Calculated properties

crystal, symmetry, functional, result
Cs2CoSiO4, Cmc21, r2SCAN+U and HSE06, static dielectric constant 7.9
Fe3O3S2Sr2, "Pbam, orthorhombic", DFT-r2SCAN, nearest neighbours (Fe–O) 1.97 Å; nearest neighbours (Sr–O) 2.61 Å; nearest neighbours (Fe–S) 2.63 Å
CrO3Pu, "Pnma, orthorhombic", r2SCAN+U and HSE06, highest polar longitudinal frequency 720 cm-1
Ag3CsS2, "C2/m, monoclinic", DFT-HSE06, electronic permittivity 5.79; refractive index 2.41; birefringence 0.284; reflectance below the gap 0.170; electronic polarisability 21.5 Å³ per formula unit